{"formula": "vanadium manganese gallium nitride V3Mn3Ga2N2", "sg": "P-4m2", "xc": "DFT-PBE", "mean density of states in a window of roughly ±0.2 eV centred on EF [states/eV per atom]": 0.859, "near-EF spin polarization [%]": -3.48, "largest on-site spin moment [Bohr magnetons]": 1.876}
{"formula": "platinum nickel silicide PtNiSi2", "sg": "Pmn21", "xc": "DFT-PBEsol", "mean density of states in a window of roughly ±0.2 eV centred on EF [states/eV per atom]": 0.273}